Computed values

[SevenNet-l3i5 (machine-learned potential)] InNiVBr6 (P312, no. 149) (remark: not the ground state; doubtful: it relaxed to a cell whose proportions differ from the given one's by over 8%): formation energy = -0.7 eV atom⁻¹
[r²SCAN] Y2C (P-3m1, no. 164): formation energy = -0.4 eV atom⁻¹
[PET-OMAD-S (machine-learned potential)] TaTi2Mo5 (I4/mmm, no. 139): formation energy = -0.1 eV atom⁻¹
[rVV10] Y2SiBr2 (R-3m): formation energy = -1.6 eV atom⁻¹
[SevenNet-l3i5 (machine-learned potential)] TaHfW3 (I4mm, no. 107): formation energy = -0.1 eV atom⁻¹
[PET-OMAD-S (machine-learned potential)] Ca4PAsBr2 (P2/m): formation energy = -1.6 eV atom⁻¹
[LDA] BaTl2As2 (R-3m, no. 166) (remark: doubtful: it includes the strain energy of another functional's geometry): formation energy = -0.4 eV atom⁻¹
[r²SCAN] AgRuAu2 (I-4m2, no. 119): formation energy = 0.4 eV atom⁻¹
[PBEsol] RbInO2 (R-3m, no. 166): formation energy = -1.6 eV atom⁻¹
[PBEsol] CdHg2ZnTe4 (Pmm2, no. 25): formation energy = -0.3 eV atom⁻¹
[rSCAN] Heusler VNi2Sn (Fm-3m) (remark: doubtful: it includes the strain energy of another functional's geometry): formation energy = -0.1 eV atom⁻¹
[PBEsol] BaSrCa2N8 (P2): formation energy = -0.6 eV atom⁻¹
[SG4] Pd3Au3Cu3In2Sn (P-1, no. 2): formation energy = -0.3 eV atom⁻¹
[PET-OMat-S (machine-learned potential)] Hf2SiGe (Pmn21, no. 31): formation energy = -0.7 eV atom⁻¹
[vdW-DF3-opt2] ZrVSn (P4/nmm, no. 129) (remark: doubtful: it includes the strain energy of another functional's geometry): formation energy = -0.3 eV atom⁻¹
[r²SCAN] TiMoZnAl (Pmmm, no. 47): formation energy = -0.3 eV atom⁻¹
[MACE-MPA-0 (machine-learned potential)] CaMgGa2Al (I-4m2, no. 119): formation energy = -0.4 eV atom⁻¹
[PBEsol] Sr5SSe4 (I4/mmm, no. 139): formation energy = -2.1 eV atom⁻¹
[HSE06] CaRhGa3 (I4mm, no. 107) (remark: doubtful: it includes the strain energy of another functional's geometry): formation energy = -0.6 eV atom⁻¹
[PBEsol] In3Ga2Al2P7 (R3m): formation energy = -0.3 eV atom⁻¹
[optB88-vdW] Cr3Si-type Ta3Pt: formation energy = -0.4 eV atom⁻¹
[PBEsol] LiZrRuAs (F-43m, no. 216): formation energy = -0.6 eV atom⁻¹
[PBEsol] Pb2IrRhN2 (Pmmm, no. 47): formation energy = 0.4 eV atom⁻¹
[r2SCAN+rVV10] SrPd2Al3 (P6/mmm): formation energy = -0.7 eV atom⁻¹
[r2SCAN+D3(BJ)] CaGeIn4Se8 (R3m, no. 160) (remark: doubtful: it includes the strain energy of another functional's geometry): formation energy = -0.8 eV atom⁻¹
[r2SCAN+SOC] HfZr2Au (P4/mmm, no. 123): formation energy = -0.4 eV atom⁻¹
[PBEsol] PbZn3SeTe3 (Pmm2, no. 25): formation energy = -0.3 eV atom⁻¹
[PBEsol] CaAuMgSi2 (I-4m2, no. 119): formation energy = -0.5 eV atom⁻¹
[PBEsol] CaAg2Ga3 (P6/mmm, no. 191): formation energy = -0.3 eV atom⁻¹
[LDA] In2Ga3AsBi4 (R3m, no. 160): formation energy = 0.0 eV atom⁻¹
[MACE-MPA-0 (machine-learned potential)] TaTi2Co9 (P-3m1): formation energy = -0.3 eV atom⁻¹
[vdW-DF-cx] Mg2ScWS3O3 (P1, no. 1) (remark: doubtful: it includes the strain energy of another functional's geometry): formation energy = -1.9 eV atom⁻¹